DFT results

At the evGW0@r2SCAN level, ordered InSe0.75S0.25 [Pm, monoclinic] shows a theoretical widest gap near the Fermi level of 1.444 eV and a theoretical gap between filled and empty levels of 1.444 eV. At the LDA level, a neutral In vacancy in a sheet of InGeS3 (30-atom cell) shows a theoretical widest gap near the Fermi level of 0.467 eV and a theoretical gap between filled and empty levels of 0.000 eV. According to DD-r2SCANH, the neutral point defect V_Zn in CsSb2TlZn2 [P-3m1, trigonal] (24-atom cell) (remark: doubtful) has a theoretical widest gap near the Fermi level of 0.487 eV, a theoretical gap between filled and empty levels of 0.000 eV, a net spin moment of the cell of 0.500 μB and a largest spin moment on one atom of 0.189 μB. At the HSE06 level, ordered InP0.5As0.375Sb0.125 [Cm, monoclinic] shows a theoretical widest gap near the Fermi level of 0.322 eV and a theoretical gap between filled and empty levels of 0.322 eV. At the HSE06 level, α-K3NiO2 shows a theoretical widest gap near the Fermi level of 2.693 eV, a theoretical gap between filled and empty levels of 2.693 eV and a largest spin moment on one atom of 0.932 μB. According to HSE06, the point defect Cu_Zn (site 3 of 3) in CdO7Zn6 [Imm2, orthorhombic] (1 in 12) has a theoretical widest gap near the Fermi level of 1.886 eV, a theoretical gap between filled and empty levels of 1.886 eV, a net spin moment of the cell of 1 μB and a largest spin moment on one atom of 0.760 μB. At the DSH level, wurtz-stannite CZSiS shows a theoretical widest gap near the Fermi level of 3.240 eV and a theoretical gap between filled and empty levels of 3.240 eV. In experiments on it, the band gap is 2.99 eV (wurtz-stannite, indirect, E perpendicular to c, extrapolated to 0 K). At the HSE06 level, AuGa5Te8 [C2, monoclinic] shows a theoretical widest gap near the Fermi level of 0.630 eV and a theoretical gap between filled and empty levels of 0.630 eV.